Simulation summary

Formula & Space group & System & Method & Remark & Result \\
\hline
ThCu$_{2}$P$_{2}$ (11$\bar{2}$0) & P$\bar{3}$m1 & 5.9 Å film & DFT-r2SCAN & - & γ$_{surf}$ 1.20 J/m² \\
Fr$_{2}$AgTlI$_{6}$ & Fm$\bar{3}$m & substitutional Cd on the Tl site, 1 in 4 & PET-MAD-S 1.6 (machine-learned potential) & - & substitution energy E$_{sub}$ -0.49 eV \\
CoPt (001) & P4/nmm & 7.2 Å film & DFT-HSE06 & doubtful: the cells may be in different spin or electronic states, so their differences needn't come from the stated change & magnetization M 1.18 μB/atom \\
ZnGa$_{2}$Po$_{3}$Te & Cm & - & DFT (LDA) & doubtful: it includes the strain energy of another functional's geometry & ΔH$_{mix}$ relative to ZnGa$_{2}$Po$_{4}$ (Fmm2) and ZnGa$_{2}$Te$_{4}$ (Fmm2) 1.520 meV/atom \\
BaAu2InSn & P4/nmm & (110) surface, 4.9 Å film & DFT-HSE06 & - & calculated E$_{gap}$ 0.00 eV \\
Ba$_{8}$Sb$_{5}$Te & I$\bar{4}$ & neutral Te antisite on the Sb site (site 1 of 2), 28-atom cell & HISS & doubtful: the average over energy may be far from the value at the Fermi level itself, and can even change the other way & density of electronic states g(E) within roughly 0.4 eV on either side of the Fermi level 0.513 states/eV per atom \\
trirutile Ta$_{2}$VO$_{6}$ (100) & - & 4.8 Å film & DFT-HSE06 & not the ground state & largest local magnetic moment (spin contribution) 2.563 μ_B \\
zeta-V$_{4}$C$_{3}$ (11$\bar{2}$0) & - & 5.8 Å film & DFT (LDA) & - & work function 3.97 eV \\
rhenium dioxytrifluoride (ReO$_{2}$F$_{3}$) & P2$_{1}$/c & substitutional W on the Re site, 1 in 8 & rVV10 & - & substitution energy E$_{sub}$ -0.30 eV \\
Sc$_{3}$Zr & P$\bar{6}$m2 & substitutional Hf on the Zr site, 1 in 9 & DFT-r2SCAN & - & substitution energy E$_{sub}$ 0.04 eV \\
Ti$_{3}$Ga$_{2}$N & P4$_{1}$32 & neutral missing Ti atom, 24-atom cell, from the pure elements & DFT-HSE06 & doubtful: it includes the strain energy of another functional's geometry & energy of formation 2.97 eV \\
Cs2NaAlF6 & Fm-3m & S substituting for F, 1 in 24 & PBEsol+D3(BJ) & - & M$_{tot}$ per cell 1 μ_B; largest local magnetic moment (spin contribution) 0.442 μ_B \\
CaCl2-type platinic oxide & - & neutral missing Pt atom, 24-atom cell, O-rich & DFT-PBEsol & doubtful & energy of formation 2.14 eV \\
BaMgZn2Ga2 & P-3m1 & - & r2SCAN+SOC & - & V/N 22.1 A^3/atom \\
Na$_{2}$PdCrF$_{7}$ & Imma & - & DFT-r2SCAN & doubtful: a missing or small moment may come from starting with too little spin, or none & magnetization M 0.15 μB/atom \\
Mg$_{2}$SeS & P$\bar{4}$m2 & - & DFT-PBEsol & - & incompressibility 53 GPa \\
Ga$_{8}$TeSe$_{5}$S$_{2}$ & P3m1 & neutral interstitial Se, 48-atom cell, from the pure elements & r2SCAN+rVV10+SOC & doubtful: it includes the strain energy of another functional's geometry & energy of formation 0.74 eV \\
Nb$_{3}$VRu$_{4}$ & P4/mmm & - & TM & - & density of electronic states g(E) within roughly 0.4 eV on either side of the Fermi level 0.916 states/eV per atom \\
ZnSnPSb & Cc & (010) surface, 12.7 Å film & vdW-DF-C09 & - & valence band maximum below the vacuum level 4.76 eV \\
(11-20)-oriented RaSnF6 surface & R-3, No. 148 & 7.6 Å thick film & HISS+SOC & - & calculated smallest direct gap 8.818 eV \\
Hf2Co2In & P4/mbm & (100) surface, 7.1 Å film & DFT-PBEsol & - & work function 3.78 eV \\
Ru$_{8}$SiGe$_{3}$ & Pm & - & PET-OMat-S (machine-learned potential) & - & heat of formation -0.15 eV per atom \\
GaAlSb$_{2}$ & C222 & neutral missing Sb atom (site 1 of 2), 24-atom cell, from the pure elements & DFT-PBEsol & - & energy of formation 3.02 eV \\
Hf$_{2}$ZnC (10$\bar{1}$0) & P6$_{3}$/mmc & 5.6 Å film & DFT-r2SCAN & - & work function 3.80 eV \\
Ti$_{5}$Rh$_{4}$Pt (110) & P4/mmm & 8.2 Å film & DFT-r2SCAN & - & work function 4.32 eV \\
Ta$_{5}$Ga$_{2}$C$_{3}$ & R$\bar{3}$m & - & SevenNet-l3i5 (machine-learned potential) & - & heat of formation -0.59 eV per atom \\
Zr2CoSi & Pmc21 & - & SevenNet-l3i5 (machine-learned potential) & - & heat of formation -0.70 eV per atom \\
diphosphorus trisulfide (P$_{2}$S$_{3}$) & Pmn2$_{1}$ & freestanding sheet, 1 layer & HSE12s & - & calculated smallest direct gap 3.718 eV \\
Zr$_{2}$TiGeO$_{8}$ & Imm2 & - & TPSSh & - & calculated maximum gap around the Fermi energy 3.178 eV; calculated energy gap between occupied and unoccupied states 3.178 eV \\
MoAlSb & I4mm & - & PBEsol+DMFT & - & calculated E$_{gap}$ 0.00 eV \\
Zn2In2S5 & R3m & Ga substituting for Zn (site 1 of 2), 1 in 8 & DFT (LDA) & doubtful: it includes the strain energy of another functional's geometry & substitution energy E$_{sub}$ 1.27 eV \\
Ba$_{3}$FeTa$_{2}$O$_{9}$ & P$\bar{3}$m1 & neutral Fe antisite on the Ta site, 30-atom cell, from the pure elements & DFT-PBEsol & - & energy of formation 5.53 eV \\